{"compound": "(101) face of alpha-cristobalite SiO2 carrying 4.9 hydroxyls per square nanometre as single silanols", "system": "O atom (in a molecule with no bond to the surface; bonded to H and C; donating an H bond to O) of intact adsorbed CF3COOH, adsorbed at an areal density of 0.61/nm²", "method": "PBEsol ΔSCF on r2SCAN+rVV10 geometries", "remark": "its lab check passed, but had no case like this", "core-level O 1s binding energy (from the vacuum level of the adsorbate-free surface, calibrated to one measured line) [eV]": 540.07, "core-level O 1s binding-energy shift (relative to the substrate's own line) [eV]": 2.13}